Simulation summary

Ga2NiSc4Zn (R-3m) by r2SCAN (remark: metallic, and in good metals electrons carry most of the heat) → bulk/shear modulus ratio 1.85, longitudinal speed of sound 5.56 km s⁻¹, speed of sound (transverse waves) 3.11 km s⁻¹, Debye sound velocity vD 3.46 km s⁻¹, characteristic Debye temperature Θ 395 K, amorphous limit of the lattice thermal conductivity 0.96 W/mK
As2K3Pt2Rb (Pm) by r2SCAN+rVV10 → unscreened plasma frequency 2.00 eV, rms electron group velocity at EF 3.91 ×10⁵ m/s, ρλ 51.7 ×10⁻¹⁶ Ω m², min. plasma freq. 0.45 eV, largest intraband plasma frequency 3.34 eV, ρλ along the most favorable axis 18.8 ×10⁻¹⁶ Ω m²
MgPtSi (Pnma) by r2SCAN → ρ × λ (worst axis) 19.4 ×10⁻¹⁶ Ω m²
GeS5Y7 (Cmcm) by r2SCAN → mean atomic volume 22.5 Å³ per atom